When a Li dopant on an Al site complexed with a Ga dopant on an Al site (LiAl–GaAl) in wurtzite aluminum nitride (charge 0, spin 1, about Cs symmetry, nucleus: Li with 4 N at 1.90 to 2.27 Å, part of the defect, 2.21 Å from the atom with the most spin) is calculated with HSE06, the principal ⁷Li hyperfine value (smallest in size) is -5.84 MHz, the principal ⁷Li hyperfine value (middle in size) is -6.95 MHz and the principal ⁷Li hyperfine value (largest in size) is -10.9 MHz.